Relaxed structures from a DFT study of the ligand transfer F* + HI → I* + HF, which hands I to a top La atom (originally bonded to 9 F) on LaF3(0001)

They can include metastable forms and reference structures, such as a clean host or a free molecule. Learned potentials proposed many of the starting structures, and made any amorphous part.

A slab (F81HILa27), relaxed in r2SCAN+rVV10 with the first 24 atoms held:
110
Lattice="12.3864 0 0 6.1932 10.727 0 0 0 25" pbc="T T F"
F 9.851 0.834 6.003
F 6.738 0.966 6.004
F 1.99 1.778 6.003
F 3.66 4.408 6.004
F 12.938 4.535 6
F 8.18 5.353 6.004
F 9.845 7.982 6
F 6.738 8.114 6.003
F 14.376 8.937 6
F 10.323 3.577 6.57
F 16.513 7.152 6.57
F 10.322 10.725 6.57
F 0 0 7.025
F 6.193 3.575 7.031
F 12.386 7.151 7.018
La 8.314 2.275 7.205
La 4.007 2.389 7.205
La 12.455 2.486 7.204
La 14.505 5.848 7.205
La 10.198 5.968 7.205
La 6.259 6.062 7.205
La 8.312 9.424 7.204
La 16.392 9.543 7.204
La 12.455 9.638 7.205
F 8.257 0 8.02
F 2.065 3.576 8.017
F 8.257 7.151 8.018
F 2.282 0.905 8.414
F 5.832 1.145 8.415
F 10.463 1.521 8.411
F 8.478 4.482 8.41
F 12.03 4.724 8.405
F 4.266 5.099 8.424
F 14.667 8.058 8.405
F 5.835 8.3 8.406
F 10.46 8.674 8.408
F 8.092 2.157 9.606
F 12.667 2.362 9.608
F 4.007 2.64 9.611
F 14.277 5.738 9.606
F 6.477 5.938 9.602
F 10.217 6.216 9.605
F 8.095 9.306 9.604
F 12.66 9.497 9.605
F 16.402 9.786 9.608
F 10.319 3.573 10.349
F 4.127 0.009 10.367
F 4.129 7.144 10.36
La 2.109 1.214 10.847
La 6.178 1.157 10.848
La 10.285 1.224 10.84
La 12.366 4.725 10.831
La 8.302 4.782 10.833
La 6.182 8.301 10.828
La 10.289 8.38 10.836
La 14.495 8.355 10.829
F 6.194 3.582 10.94
La 4.094 4.789 10.857
F 12.386 0.003 10.951
F 12.385 7.153 10.973
F 14.443 3.586 11.287
F 8.258 7.154 11.27
F 14.447 10.724 11.272
F 4.21 2.136 12.075
F 12.095 2.466 12.065
F 8.459 2.601 12.062
F 10.389 5.664 12.056
F 5.908 6.029 12.054
F 14.668 6.163 12.056
F 16.591 9.245 12.063
F 12.097 9.62 12.059
F 8.464 9.749 12.06
F 6.518 8.369 13.244
F 10.195 0.894 13.253
F 6.506 1.254 13.261
F 1.863 1.452 13.26
F 4.037 4.508 13.332
F 12.673 4.849 13.26
F 8.057 5.018 13.26
F 10.218 8.043 13.258
F 14.236 8.552 13.254
F 4.121 0.005 13.676
F 10.319 3.564 13.676
F 16.516 7.158 13.681
La 14.538 6.023 14.444
La 6.127 6.062 14.444
La 4.094 2.252 14.521
La 8.367 2.41 14.475
La 12.306 2.468 14.474
La 10.292 5.83 14.464
La 16.479 9.428 14.468
La 8.367 9.556 14.464
La 12.294 9.61 14.463
F 18.57 10.724 14.728
F 6.183 3.599 14.783
F 12.375 7.148 14.792
F 14.45 3.614 14.995
F 8.263 7.142 15.01
F 14.451 10.718 14.997
F 2.509 0.835 15.664
F 5.687 0.884 15.664
F 10.363 1.77 15.669
F 8.759 4.428 15.674
F 11.843 4.494 15.679
F 14.931 8.025 15.671
F 5.684 8.102 15.658
F 10.351 8.944 15.674
F 4.161 5.516 15.777
H 4.159 4.524 17.029
I 4.169 3.159 17.984

A slab (F81HILa27), relaxed in r2SCAN+rVV10 with the first 24 atoms held:
110
Lattice="12.3864 0 0 6.1932 10.727 0 0 0 25" pbc="T T F"
F 9.851 0.834 6.003
F 6.738 0.966 6.004
F 1.99 1.778 6.003
F 3.66 4.408 6.004
F 12.938 4.535 6
F 8.18 5.353 6.004
F 9.845 7.982 6
F 6.738 8.114 6.003
F 14.376 8.937 6
F 10.323 3.577 6.57
F 16.513 7.152 6.57
F 10.322 10.725 6.57
F 0 0 7.025
F 6.193 3.575 7.031
F 12.386 7.151 7.018
La 8.314 2.275 7.205
La 4.007 2.389 7.205
La 12.455 2.486 7.204
La 14.505 5.848 7.205
La 10.198 5.968 7.205
La 6.259 6.062 7.205
La 8.312 9.424 7.204
La 16.392 9.543 7.204
La 12.455 9.638 7.205
F 8.258 0.001 8.012
F 2.065 3.575 8.01
F 8.257 7.151 8.011
F 2.275 0.899 8.415
F 5.833 1.154 8.416
F 10.471 1.52 8.414
F 8.471 4.476 8.413
F 12.029 4.732 8.41
F 4.275 5.097 8.419
F 14.659 8.052 8.41
F 5.834 8.308 8.411
F 10.469 8.669 8.411
F 8.111 2.138 9.608
F 12.674 2.383 9.609
F 3.985 2.634 9.609
F 14.301 5.715 9.606
F 6.481 5.959 9.605
F 10.186 6.209 9.606
F 8.111 9.289 9.606
F 12.67 9.528 9.605
F 16.377 9.783 9.607
F 4.128 0.002 10.379
F 10.32 3.574 10.375
F 4.128 7.148 10.377
La 6.187 1.149 10.844
La 2.108 1.215 10.845
La 10.282 1.218 10.839
La 12.379 4.722 10.836
La 4.089 4.79 10.848
La 8.3 4.789 10.837
La 6.187 8.298 10.834
La 10.284 8.371 10.837
La 14.493 8.362 10.834
F 0 0.002 10.889
F 6.193 3.579 10.88
F 12.386 7.151 10.892
F 14.447 3.578 11.296
F 8.257 7.154 11.283
F 14.45 10.725 11.284
F 4.24 2.128 12.07
F 12.098 2.425 12.066
F 8.428 2.615 12.067
F 10.428 5.69 12.06
F 5.907 5.998 12.062
F 14.629 6.183 12.059
F 16.622 9.269 12.064
F 12.098 9.574 12.061
F 8.438 9.764 12.065
F 10.154 0.898 13.263
F 6.536 1.186 13.262
F 1.889 1.477 13.272
F 3.968 4.487 13.291
F 12.705 4.786 13.264
F 8.091 5.075 13.258
F 10.164 8.048 13.266
F 6.532 8.346 13.26
F 14.273 8.612 13.262
F 4.128 0.003 13.674
F 10.314 3.569 13.667
F 4.132 7.157 13.662
La 4.082 2.266 14.499
La 8.373 2.393 14.472
La 12.306 2.481 14.47
La 10.271 5.839 14.465
La 14.564 5.992 14.458
La 6.122 6.062 14.46
La 16.472 9.422 14.469
La 8.377 9.553 14.468
La 12.308 9.622 14.464
F 12.383 0 14.702
F 6.193 3.584 14.67
F 12.381 7.147 14.72
F 14.44 3.593 15.05
F 8.257 7.152 15.069
F 14.456 10.716 15.063
F 2.541 0.829 15.688
F 5.675 0.918 15.675
F 10.379 1.782 15.678
F 8.731 4.415 15.671
F 11.823 4.514 15.68
F 4.181 5.434 15.712
F 14.937 7.996 15.678
F 5.654 8.101 15.675
F 10.378 8.944 15.681
I 4.365 3.407 17.879
H 4.536 1.994 18.65

A slab (F81HILa27), relaxed in r2SCAN+rVV10 with the first 24 atoms held:
110
Lattice="12.3864 0 0 6.1932 10.727 0 0 0 25" pbc="T T F"
F 9.851 0.834 6.003
F 6.738 0.966 6.004
F 1.99 1.778 6.003
F 3.66 4.408 6.004
F 12.938 4.535 6
F 8.18 5.353 6.004
F 9.845 7.982 6
F 6.738 8.114 6.003
F 14.376 8.937 6
F 10.323 3.577 6.57
F 16.513 7.152 6.57
F 10.322 10.725 6.57
F 0 0 7.025
F 6.193 3.575 7.031
F 12.386 7.151 7.018
La 8.314 2.275 7.205
La 4.007 2.389 7.205
La 12.455 2.486 7.204
La 14.505 5.848 7.205
La 10.198 5.968 7.205
La 6.259 6.062 7.205
La 8.312 9.424 7.204
La 16.392 9.543 7.204
La 12.455 9.638 7.205
F 8.257 0.001 8.011
F 2.065 3.575 8.012
F 8.257 7.15 8.013
F 2.275 0.899 8.411
F 5.834 1.151 8.418
F 10.469 1.52 8.412
F 8.473 4.476 8.415
F 12.03 4.732 8.41
F 4.273 5.1 8.413
F 14.659 8.053 8.408
F 5.836 8.307 8.413
F 10.469 8.668 8.41
F 8.109 2.139 9.607
F 12.669 2.38 9.606
F 3.992 2.634 9.604
F 14.3 5.723 9.607
F 6.478 5.951 9.607
F 10.19 6.208 9.609
F 8.115 9.29 9.608
F 12.67 9.524 9.607
F 16.373 9.783 9.606
F 4.129 0.001 10.377
F 10.32 3.573 10.379
F 4.132 7.152 10.373
La 6.19 1.147 10.843
La 2.104 1.211 10.836
La 10.283 1.216 10.838
La 12.379 4.721 10.839
La 4.092 4.796 10.837
La 8.299 4.785 10.841
La 6.192 8.296 10.841
La 10.283 8.371 10.837
La 14.496 8.36 10.835
F 6.192 3.575 10.891
F 12.386 7.152 10.905
F 6.192 10.726 10.878
F 2.065 3.578 11.277
F 8.26 7.149 11.283
F 14.447 10.726 11.287
F 4.24 2.116 12.06
F 12.097 2.416 12.065
F 8.424 2.606 12.066
F 10.428 5.684 12.069
F 5.906 5.996 12.066
F 14.637 6.19 12.066
F 16.63 9.267 12.066
F 12.097 9.583 12.064
F 8.43 9.767 12.07
F 10.14 0.894 13.259
F 6.507 1.205 13.296
F 1.9 1.504 13.253
F 3.971 4.474 13.264
F 12.734 4.764 13.257
F 8.08 5.044 13.269
F 10.155 8.046 13.258
F 6.541 8.334 13.26
F 14.281 8.64 13.255
F 10.329 3.574 13.669
F 16.515 7.155 13.673
F 10.318 10.72 13.673
La 4.078 2.271 14.457
La 8.388 2.407 14.471
La 12.321 2.481 14.472
La 10.278 5.845 14.475
La 14.574 5.975 14.472
La 6.114 6.054 14.473
La 16.464 9.427 14.473
La 8.376 9.541 14.477
La 12.312 9.616 14.461
F 0.003 0 14.675
F 6.191 3.565 14.73
F 12.389 7.148 14.685
F 8.242 0.006 15.071
F 2.073 3.578 15.068
F 8.257 7.143 15.069
F 2.541 0.848 15.657
F 5.588 0.903 15.73
F 10.391 1.775 15.667
F 8.757 4.414 15.68
F 11.853 4.528 15.668
F 4.188 5.371 15.677
F 14.922 8.001 15.667
F 5.653 8.108 15.667
F 10.39 8.92 15.665
H 4.701 0.35 17.429
I 4.119 0.006 18.905

A slab (F81HILa27), relaxed in r2SCAN+rVV10 with the first 24 atoms held:
110
Lattice="12.3864 0 0 6.1932 10.727 0 0 0 25" pbc="T T F"
F 9.851 0.834 6.003
F 6.738 0.966 6.004
F 1.99 1.778 6.003
F 3.66 4.408 6.004
F 12.938 4.535 6
F 8.18 5.353 6.004
F 9.845 7.982 6
F 6.738 8.114 6.003
F 14.376 8.937 6
F 10.323 3.577 6.57
F 16.513 7.152 6.57
F 10.322 10.725 6.57
F 0 0 7.025
F 6.193 3.575 7.031
F 12.386 7.151 7.018
La 8.314 2.275 7.205
La 4.007 2.389 7.205
La 12.455 2.486 7.204
La 14.505 5.848 7.205
La 10.198 5.968 7.205
La 6.259 6.062 7.205
La 8.312 9.424 7.204
La 16.392 9.543 7.204
La 12.455 9.638 7.205
F 8.267 -0.001 8.015
F 14.445 3.572 8.008
F 8.254 7.157 8.013
F 2.28 0.906 8.409
F 5.839 1.168 8.406
F 10.471 1.52 8.415
F 8.457 4.479 8.394
F 12.034 4.727 8.407
F 4.278 5.078 8.43
F 14.662 8.053 8.414
F 5.829 8.303 8.399
F 10.463 8.679 8.423
F 8.126 2.147 9.606
F 12.665 2.355 9.62
F 3.962 2.62 9.627
F 14.32 5.688 9.61
F 6.471 5.976 9.606
F 10.17 6.203 9.582
F 8.075 9.341 9.61
F 12.679 9.558 9.595
F 16.426 9.78 9.63
F 4.144 0.001 10.39
F 10.318 3.592 10.364
F 16.498 7.128 10.365
La 2.115 1.199 10.843
La 6.2 1.15 10.83
La 10.286 1.244 10.846
F 6.187 3.584 10.809
La 12.383 4.729 10.823
La 8.292 4.8 10.8
F 12.397 7.15 10.788
La 6.161 8.296 10.819
La 14.487 8.366 10.833
La 4.079 4.778 10.877
La 10.291 8.362 10.856
F 12.376 0.005 11.01
F 8.242 7.182 11.223
F 14.482 10.722 11.244
F 14.433 3.564 11.32
F 10.462 5.771 12.018
F 4.269 2.144 12.104
F 12.06 2.485 12.077
F 8.408 2.651 12.075
F 5.864 5.993 12.086
F 14.603 6.209 12.072
F 16.6 9.156 12.11
F 12.118 9.507 12.055
F 8.504 9.775 12.073
F 8.173 5.301 13.145
F 6.692 1.012 13.171
F 6.554 8.359 13.248
F 10.182 0.881 13.277
F 1.852 1.408 13.281
F 12.617 4.855 13.264
F 10.163 8.098 13.321
F 14.284 8.586 13.285
F 3.795 4.503 13.356
F 10.217 3.59 13.688
F 4.193 0.04 13.77
F 4.169 7.023 13.871
F 6.193 3.609 14.174
La 10.261 5.863 14.425
La 4.039 2.342 14.524
La 8.277 2.344 14.497
La 12.206 2.473 14.467
La 14.46 5.994 14.467
La 6.317 6.07 14.479
La 16.502 9.354 14.501
La 8.361 9.635 14.466
La 12.393 9.666 14.491
F 12.338 7.189 14.717
F 12.355 0.02 14.771
F 14.288 3.573 14.984
F 8.328 7.243 15.097
F 14.524 10.677 15.087
F 5.909 1.219 15.545
F 8.421 4.534 15.531
F 2.568 0.873 15.724
F 10.295 1.864 15.713
F 11.742 4.533 15.678
F 14.923 7.966 15.683
F 5.764 8.132 15.675
F 10.302 9.034 15.819
I 4.34 4.874 16.832
H 11.362 9.126 16.858
F 12.306 9.248 17.046

A slab (F81HILa27), relaxed in r2SCAN+rVV10 with the first 24 atoms held:
110
Lattice="12.3864 0 0 6.1932 10.727 0 0 0 25" pbc="T T F"
F 9.851 0.834 6.003
F 6.738 0.966 6.004
F 1.99 1.778 6.003
F 3.66 4.408 6.004
F 12.938 4.535 6
F 8.18 5.353 6.004
F 9.845 7.982 6
F 6.738 8.114 6.003
F 14.376 8.937 6
F 10.323 3.577 6.57
F 16.513 7.152 6.57
F 10.322 10.725 6.57
F 0 0 7.025
F 6.193 3.575 7.031
F 12.386 7.151 7.018
La 8.314 2.275 7.205
La 4.007 2.389 7.205
La 12.455 2.486 7.204
La 14.505 5.848 7.205
La 10.198 5.968 7.205
La 6.259 6.062 7.205
La 8.312 9.424 7.204
La 16.392 9.543 7.204
La 12.455 9.638 7.205
F 14.443 3.573 8.004
F 8.257 7.157 8.014
F 14.458 10.725 8.012
F 2.274 0.905 8.404
F 5.838 1.168 8.418
F 10.475 1.511 8.418
F 8.457 4.476 8.392
F 12.034 4.726 8.404
F 4.278 5.079 8.432
F 14.662 8.05 8.418
F 5.828 8.31 8.404
F 10.463 8.684 8.416
F 8.135 2.129 9.611
F 12.669 2.364 9.624
F 3.942 2.62 9.613
F 14.316 5.69 9.611
F 6.474 5.986 9.602
F 10.186 6.206 9.58
F 8.082 9.344 9.602
F 12.678 9.549 9.597
F 16.404 9.774 9.643
F 10.314 3.583 10.349
F 4.147 0.009 10.411
F 4.116 7.125 10.376
La 2.107 1.196 10.832
La 6.211 1.158 10.847
F 6.191 3.583 10.759
La 12.379 4.721 10.818
La 8.293 4.794 10.799
F 12.397 7.147 10.822
La 6.168 8.295 10.826
La 10.292 8.367 10.836
La 14.491 8.36 10.842
La 10.27 1.242 10.859
La 4.079 4.767 10.875
F 12.363 0.008 10.988
F 8.253 7.179 11.202
F 14.427 3.564 11.326
F 14.473 10.713 11.276
F 10.464 5.726 12.014
F 12.139 9.516 12.047
F 4.283 2.209 12.074
F 12.034 2.483 12.089
F 8.391 2.657 12.086
F 5.866 5.965 12.084
F 14.617 6.192 12.072
F 16.602 9.139 12.134
F 8.452 9.757 12.056
F 8.181 5.325 13.125
F 6.652 1.046 13.216
F 1.85 1.468 13.248
F 6.574 8.307 13.246
F 10.133 0.856 13.285
F 12.621 4.856 13.273
F 10.202 8.079 13.272
F 14.278 8.523 13.322
F 3.819 4.518 13.389
F 4.124 0.055 13.624
F 10.219 3.561 13.728
F 4.181 7.016 13.901
F 6.214 3.576 14.235
La 10.279 5.854 14.422
La 4.015 2.32 14.484
La 12.231 2.463 14.482
La 14.464 6.003 14.451
La 6.345 6.067 14.472
La 16.478 9.353 14.524
La 8.372 9.615 14.459
La 12.286 9.652 14.452
La 8.298 2.325 14.562
F 18.545 10.724 14.701
F 12.352 7.174 14.773
F 14.315 3.608 15.025
F 8.355 7.258 15.092
F 14.458 10.635 15.119
F 8.448 4.615 15.492
F 5.687 1.045 15.57
F 2.495 0.89 15.676
F 10.342 1.78 15.721
F 11.748 4.507 15.689
F 5.767 8.127 15.676
F 10.374 9.09 15.687
F 14.962 7.903 15.751
I 4.549 4.718 16.935
F 7.366 2.639 17.012
H 6.589 3.173 17.083

A slab (F80ILa27), relaxed in r2SCAN+rVV10 with the first 24 atoms held:
108
Lattice="12.3864 0 0 6.1932 10.727 0 0 0 25" pbc="T T F"
F 9.851 0.834 6.003
F 6.738 0.966 6.004
F 1.99 1.778 6.003
F 3.66 4.408 6.004
F 12.938 4.535 6
F 8.18 5.353 6.004
F 9.845 7.982 6
F 6.738 8.114 6.003
F 14.376 8.937 6
F 10.323 3.577 6.57
F 16.513 7.152 6.57
F 10.322 10.725 6.57
F 0 0 7.025
F 6.193 3.575 7.031
F 12.386 7.151 7.018
La 8.314 2.275 7.205
La 4.007 2.389 7.205
La 12.455 2.486 7.204
La 14.505 5.848 7.205
La 10.198 5.968 7.205
La 6.259 6.062 7.205
La 8.312 9.424 7.204
La 16.392 9.543 7.204
La 12.455 9.638 7.205
F 14.445 3.572 8.007
F 8.255 7.157 8.013
F 14.458 10.726 8.014
F 2.277 0.904 8.409
F 5.839 1.167 8.407
F 10.473 1.515 8.414
F 8.456 4.478 8.396
F 12.033 4.728 8.406
F 4.279 5.08 8.431
F 14.661 8.053 8.415
F 5.829 8.307 8.404
F 10.464 8.681 8.417
F 8.131 2.138 9.606
F 12.665 2.359 9.62
F 3.958 2.62 9.619
F 14.318 5.69 9.609
F 6.474 5.983 9.607
F 10.176 6.205 9.582
F 8.083 9.336 9.608
F 12.675 9.555 9.598
F 16.414 9.777 9.635
F 4.144 0.007 10.4
F 10.316 3.587 10.359
F 4.114 7.128 10.376
La 2.111 1.2 10.844
La 6.2 1.157 10.828
La 10.281 1.24 10.844
F 6.193 3.587 10.783
La 12.381 4.727 10.822
La 8.294 4.801 10.803
F 12.395 7.15 10.8
La 6.168 8.295 10.828
La 10.289 8.365 10.842
La 14.488 8.363 10.837
La 4.081 4.773 10.878
F 12.372 0.005 10.99
F 8.249 7.179 11.218
F 14.428 3.566 11.32
F 14.476 10.719 11.253
F 10.461 5.746 12.018
F 4.278 2.191 12.088
F 12.051 2.476 12.078
F 8.4 2.654 12.075
F 5.865 5.98 12.09
F 14.604 6.202 12.07
F 16.612 9.156 12.122
F 12.12 9.506 12.056
F 8.481 9.77 12.069
F 6.673 1.027 13.173
F 8.176 5.307 13.153
F 10.152 0.871 13.275
F 1.855 1.436 13.269
F 12.615 4.851 13.268
F 10.168 8.081 13.288
F 6.581 8.325 13.257
F 14.282 8.567 13.29
F 3.8 4.514 13.363
F 4.173 0.075 13.683
F 10.219 3.574 13.696
F 4.168 7.032 13.881
F 6.198 3.603 14.195
La 10.269 5.851 14.428
La 4.037 2.348 14.514
La 8.281 2.33 14.496
La 12.215 2.461 14.467
La 14.463 5.996 14.463
La 6.321 6.077 14.485
La 16.488 9.36 14.512
La 8.4 9.623 14.471
La 12.331 9.66 14.461
F 12.363 0.007 14.736
F 12.344 7.178 14.735
F 14.29 3.577 14.985
F 8.351 7.24 15.123
F 14.487 10.661 15.106
F 8.433 4.517 15.534
F 5.875 1.173 15.556
F 2.563 0.878 15.705
F 10.302 1.819 15.708
F 11.739 4.513 15.685
F 14.902 7.968 15.707
F 5.753 8.134 15.68
F 10.42 9.1 15.7
I 4.339 4.876 16.837
